{"compound": "cubic ZrTl6", "space_group": "Fm-3m, No. 225", "method": "PET-MAD-S 1.6 (machine-learned potential)", "volume per atom [A^3/atom]": 27.7}
{"compound": "monoclinic Li2Ga2SiS6", "space_group": "Cc, No. 9", "method": "SOGGA", "remark": "doubtful: it includes the strain energy of another functional's geometry", "formation energy per atom [eV per atom]": -0.91}
{"compound": "orthorhombic SrMgSn2Se4", "space_group": "Cmmm, No. 65", "system": "(100) plane strained biaxially by +1.5%", "method": "PET-OMAD-S (machine-learned potential)", "volume per atom [A^3/atom]": 26.0}
{"compound": "monoclinic YSc2Ga3N6", "space_group": "Cm, No. 8", "system": "using the YSc2In3N6 cell parameters", "method": "PBEsol", "remark": "doubtful: a control may not isolate what it is meant to, or may not be quite as described", "me* [m_0]": 0.20}
{"compound": "monoclinic Ba2BiTaO6", "method": "TASK", "strong-absorption onset (α = 10 μm⁻¹) [eV]": 4.268, "reflectance R at λ = 589 nm [%]": 13.56, "589 nm refractive index": 2.166, "imaginary part of the refractive index at 589 nm": 0.000, "193 nm refractive index": 2.636, "imaginary part of the refractive index at 193 nm": 1.317}
{"compound": "monoclinic HfZrTiPtS8", "space_group": "P2/m, No. 10", "method": "optB88-vdW", "remark": "doubtful: it includes the strain energy of another functional's geometry", "formation energy per atom [eV per atom]": -1.44}
{"compound": "InSe", "space_group": "C2/m", "system": "-1% uniaxial strain along [100]", "method": "HSE06+D3", "computed band gap [eV]": 1.84, "measured": "unstrained InSe (layered): band gap 1.29 eV (indirect)"}
{"compound": "orthorhombic HfGeO4", "space_group": "Cmmm, No. 65", "system": "(100) plane strained biaxially by -3.6%", "method": "LAK", "median optical transition energy [eV]": 11.11, "energy difference ΔE with respect to the unstrained lattice [meV per atom]": 55.84, "half-trace of the in-plane stress tensor (compression negative) [GPa]": -23.60}